Simulation summary

Compound; Symmetry; System; Method; Remark; Result
CrPO₅; -; substitutional nitrogen impurity at the phosphorus site (N_P) in a sheet, substituted fraction x = 1/4; r²SCAN; -; VBM depth below vacuum 7.56 eV
HCoOCl; P6₃mc, No. 186; -; r2SCAN+rVV10; -; highest spin moment of any atom 2.643 μ_B
trigonal Se; P3121; Al substituting for Se, 3.7% Al; r2SCAN+D3(BJ); -; "lattice parameter c 5.000 Å; average nearest-neighbor distance at the 2-coordinate dopant site 2.492 Å; change in cell volume per atom -5.057 %"
Ta₂CrC₃; P3̄m1, No. 164; neutral chromium-site vacancy (V_Cr), supercell size: 48 atoms; r2SCAN+rVV10; -; "average DOS within approximately ±0.4 eV of the Fermi level 0.277 states/eV per atom; spin polarization around the Fermi energy 16.98 %; cell spin magnetic moment 15.45 μ_B; highest spin moment of any atom 2.327 μ_B"
Ti₃Mo₂Si₃; Amm2, No. 38; neutral silicon-site vacancy (V_Si) (site 3 of 4), 32-atom cell, μi = μi(pure element); GGA-PBEsol; -; formation enthalpy 3.76 eV
L21 CrCo₂Ge; -; (110) surface plane, 4.0 Å slab; WC; -; WF 4.42 eV
ScHf₃Zn₈; P3m1, No. 156; neutral zinc-on-hafnium antisite (Zn_Hf) (next to 3 Hf, 1 Sc and 12 Zn), supercell size: 36 atoms; r2SCAN+SOC; -; average DOS within approximately ±0.4 eV of the Fermi level 0.714 states/eV per atom
Nb₂CSb; R3̄m, No. 166; (112̄0) surface plane, 11.4 Å slab; r²SCAN; -; "average nearest-neighbor distance ⟨dNN⟩ 2.361 Å; separation of the film's two opposite outermost atomic planes 10.41 Å; minimum distance between any two atoms 2.119 Å"
Na2Nb2Se3S; P3m1; (11-20) surface, 5.2 Å film; PET-OMAD-S (machine-learned potential); -; γ_surf 1.02 J/m^2
FeCo₅; P6̄2m, No. 189; -; r²SCAN; -; "lattice constant a 4.277 Å; lattice parameter c 4.087 Å"
HfZrInAl; P4mm, No. 99; neutral indium-on-aluminum antisite (In_Al), 32-atom cell, μi = μi(pure element); r²SCAN; -; formation enthalpy 0.41 eV
wurtzite boron phosphide; -; neutral boron-site vacancy (V_B), supercell size: 36 atoms; r²SCAN; -; "cell spin magnetic moment 1.072 μ_B; highest spin moment of any atom 0.196 μ_B"
Y4Au3Zn; P4/mmm; -; DFT-LDA; doubtful: it includes the strain energy of another functional's geometry; formation enthalpy -0.74 eV per atom
CsCuF3; P4/mbm; -; GGA-PBEsol; doubtful; volume 16.3 Å3/atom
corundum-type Ti2O3; R-3c; -; PBEsol+U; -; average DOS within approximately ±0.4 eV of the Fermi level 0.307 states/eV per atom
NbCoNiAl; F4̄3m, No. 216; (110) surface plane, 8.3 Å slab; r²SCAN; -; "average nearest-neighbor distance ⟨dNN⟩ 2.492 Å; separation of the film's two opposite outermost atomic planes 6.408 Å; minimum distance between any two atoms 2.417 Å"
Ti2Pt3; Cmcm; -; vdW-DF-cx; -; average DOS within approximately ±0.2 eV of the Fermi level 0.643 states/eV per atom
BaAg3In; I4mm; -; GGA-PBEsol; -; formation enthalpy -0.20 eV per atom
PtNi₂Cu₃; P6̄m2, No. 187; -; GGA-PBEsol; -; "elastic stiffness coefficient c33 341.3 GPa; elastic stiffness coefficient c44 52.07 GPa; isotropic Poisson ratio (VRH) 0.330; longitudinal acoustic velocity (polycrystalline average) 5.161 km s⁻¹; transverse sound velocity vt of the polycrystalline aggregate 2.598 km s⁻¹; Debye temperature (elastic) 380.1 K"
CuSeO4; C2/c; -; r²SCAN; -; "lattice constant a 7.894 Å; lattice parameter b 5.688 Å; lattice parameter c 7.679 Å"
Tl2SeBr6; I4/m; neutral Se vacancy, 36-atom cell, from the pure elements; r²SCAN; -; formation enthalpy 2.51 eV
BaZrIr; P4/nmm, No. 129; (100) surface plane, 7.0 Å slab; HSE; doubtful: it includes the strain energy of another functional's geometry; γ_surf 1.06 J/m^2
NbVCrCo; I4/mmm, No. 139; -; BEEF-vdW; -; "average DOS within approximately ±0.4 eV of the Fermi level 0.931 states/eV per atom; spin polarization around the Fermi energy 26.19 %; highest spin moment of any atom 1.022 μ_B; mixing enthalpy with respect to P4/mmm V₂CrCo and P4/mmm Nb₂CrCo 33.11 meV/atom"
Hf₂TaMoSi₂; Pmc2₁, No. 26; substitutional zirconium impurity at the tantalum site (Zr_Ta), substituted fraction x = 1/4; r²SCAN; -; average DOS within approximately ±0.4 eV of the Fermi level 0.330 states/eV per atom